formula & symmetry & expt. & method & remark & ΔEf [eV per atom] \\
\hline
NbZr2CN2 & P3m1 & - & optB88-vdW & - & -1.5 \\
Na2Hg2CTe & P-6m2 & - & DFT-LDA & - & 0.6 \\
Li6S2ClI & P4/mmm & - & r²SCAN & doubtful: it includes the strain energy of another functional's geometry & -1.5 \\
rocksalt PbS & - & formation enthalpy = -99 kJ/mol (298 K) & GGA-PBE & - & -0.5 \\
TiSnTe4 & P3m1 & - & rev-vdW-DF2 & - & -0.4 \\
Sr2ZrHfO6 & P4/mbm & - & GGA-PBEsol & - & -3.4 \\
cubic PbZrO3 & - & - & GGA-PBEsol & - & -2.5 \\
Cs2HgGeCl6 & Amm2 & - & GGA-PBEsol & - & -1.3 \\